{"compound": "AgMg2", "space_group": "P63/mmc", "method": "LDA", "mean density of states in a window of roughly ±0.4 eV centred on EF [states/eV per atom]": 0.267}
{"compound": "AuCuSn8(100) surface", "space_group": "C222", "system": "thickness t = 6.7 Å", "method": "PBE", "mean nearest-neighbour (NN) spacing [Å]": 2.779, "slab thickness between the outermost nuclei [Å]": 4.540, "smallest interatomic separation [Å]": 2.678}